First-principles data

Q: What does r2SCAN meta-GGA give for a Ga atom (with a share of the trapped electrons; neighbours O at 1.90, 1.90 and 1.93 Å; nearest metal Ga at 2.44 Å; 1.62 Å from the defect) at an O vacancy (charge 0; the missing O was bonded to 2 Ga and 1 Zn; nearest metals Ga at 1.5 Å, Ga at 1.6 Å, Zn at 1.9 Å, Zn at 3.1 Å and Ga at 3.7 Å) in low-density a-InGaZnO₄ (ρ = 5.24 g/cm³) (remark: a learned potential made the glass)?
A: The excess s-electron population in the atomic sphere over that of the same atom in the absence of the defect is 0.09.